Computed values

At the DFT (r2SCAN) level, WSO6 (space group Cmmm, No. 65) shows a theoretical density of 5.442 g/cm³, an average nearest-neighbor distance ⟨dNN⟩ of 1.687 angstrom, a lattice constant a of 6.944 angstrom, a b-axis lattice constant of 11.72 angstrom, a c-axis lattice parameter of 7.018 angstrom and an average S-site bond length (6 nearest neighbors) of 1.666 angstrom.